Calculated properties

Cl6Cs2Sb (I41/amd), -1.5% biaxial strain in the (100) plane / DFT (PBEsol) / atomic volume: 30.1 Å3/atom
ordered Mg0.75Hg0.25S0.25Te0.75 (Pmm2), -1% uniaxial strain along [100] / DFT (PBEsol) / atomic volume: 30.7 Å3/atom